compound & space group & case & functional & work function [eV] \\
\hline
B6 Co21 Mn2 & Fm-3m, no. 225 & (100) facet & DFT (r2SCAN) & 4.26 \\
Ni1 P1 V1 & Pnma, no. 62 & (001) facet & DFT (r2SCAN) & 4.14 \\